Calculated properties

We ran PBEsol+SOC on Si substituting for C (6-fold site) in UCrC2 (space group Pnma) (1 in 16) (remark: doubtful: it includes the strain energy of another functional's geometry) and found that its substitutional energy is 2.21 eV.
We ran GGA-PBEsol on Cd substituting for Nb (site 2 of 2) in monoclinic Nb6C5 (space group C2/m) (1 in 18) and found that its substitutional energy is 4.66 eV.
When As-site Te (site 2 of 2) in As2 In6 P1 Sb3 (space group P3m1) (1 of 6 replaced) is calculated with PET-MAD-S 1.6 (machine-learned potential), the substitutional energy is -0.18 eV.
We ran SevenNet-l3i5 (machine-learned potential) on Be-site Ir in B3 BeS (1 of 27 replaced) and found that its substitutional energy is 3.65 eV.
We ran PET-MAD-S 1.6+D3(BJ) (machine-learned potential) on As substituting for P in KZnP (space group P63/mmc) (1 in 8) and found that its substitutional energy is 0.02 eV.
When Y-site Zr in Ir4 Mn1 Si3 Y2 (space group P-4m2) (1 of 8 replaced) is calculated with GGA-PBEsol (remark: not the ground state), the substitutional energy is 0.63 eV.
We ran PBEsol+D3(BJ) on O-site Ge (4-fold site) in In2 O7 Si2 (space group Fd-3m) (1 of 28 replaced) (remark: doubtful: it includes the strain energy of another functional's geometry) and found that its substitutional energy is 8.46 eV.
We ran GGA-PBEsol on Rh-site Al in Ba3 Ca1 O9 Rh2 (space group P-3m1) (1 of 4 replaced) and found that its substitutional energy is -3.79 eV.
We ran HSE06 hybrid DFT on Ir-site Co in Ir2 La2 Ni1 (space group C2/m) (1 of 12 replaced) (remark: doubtful: it includes the strain energy of another functional's geometry) and found that its substitutional energy is 2.10 eV.
We ran HSE06 hybrid DFT on Sn-site Pd in Ag1 Au2 In2 Sn1 (space group P-4m2) (1 of 4 replaced) (remark: doubtful) and found that its substitutional energy is -0.18 eV.
When Pt-site Bi in L12 TiPt3 (space group Pm-3m) (1 of 24 replaced) is calculated with MS-PBEl, the substitutional energy is 4.03 eV.
When Sb-site Pb (next to 2 Y and 4 Zr) in Sb3 Y2 Zr1 (space group I4/mmm) (1 of 15 replaced) is calculated with BEEF-vdW, the substitutional energy is 1.03 eV.
When O-site N (site 4 of 8) in Hf3 O8 Ti1 (space group Pm) (1 of 32 replaced) is calculated with GGA-PBEsol, the substitutional energy is 4.89 eV.
We ran r2SCAN meta-GGA on Re substituting for Ge (site 1 of 2) in Ge (space group P43212) (1 in 48) (remark: doubtful) and found that its substitutional energy is 3.24 eV.
When Ti at a substitutional site in hcp Fe (space group P63/mmc) (1 of 36 replaced) is calculated with PET-OMat-S (machine-learned potential), the substitutional energy is -0.06 eV.
When O-site Se (site 1 of 2) in Ba1 O8 Rh4 (space group R-3m) (1 of 16 replaced) is calculated with DFT-LDA (remark: doubtful: it includes the strain energy of another functional's geometry), the substitutional energy is 1.68 eV.
When Al-site Zn (site 1 of 3) in Al3 Ga4 In1 Se8 (space group P3m1) (1 of 12 replaced) is calculated with rVV10, the substitutional energy is 0.66 eV.
When vanadium-site Hf (next to 3 Ge and 7 Si) in Ge3 Mo2 Si5 V2 (space group Amm2) (1 of 6 replaced) is calculated with MS-B86bl (remark: doubtful: it includes the strain energy of another functional's geometry), the substitutional energy is 0.42 eV.
When Cu-site Zn in Au1 Cu4 Gd1 (space group F-43m) (1 of 16 replaced) is calculated with SevenNet-0 (machine-learned potential), the substitutional energy is -0.12 eV.
When Cu substituting for Au in Ca2AuAg (space group Fm-3m) (1 in 8) is calculated with PET-MAD-S 1.6 (machine-learned potential), the substitutional energy is 1.65 eV.
When Te-site As (site 1 of 2) in Cd5 Se3 Te2 (space group Cm) (1 of 6 replaced) is calculated with r2SCAN+D4, the substitutional energy is 1.49 eV.
We ran r2SCAN meta-GGA on Ca-site Sr (14-fold site) in As3 Ca5 (space group P63/mcm) (1 of 20 replaced) and found that its substitutional energy is 0.13 eV.
We ran HSE06 hybrid DFT on U-site Zr in Co2 In1 U2 (space group P4/mbm) (1 of 12 replaced) (remark: doubtful: it includes the strain energy of another functional's geometry) and found that its substitutional energy is -1.47 eV.
We ran DFT-LDA on Sr-site Hf in Au1 Ge1 In2 Sr1 (space group I4mm) (1 of 5 replaced) (remark: doubtful: it includes the strain energy of another functional's geometry) and found that its substitutional energy is 3.87 eV.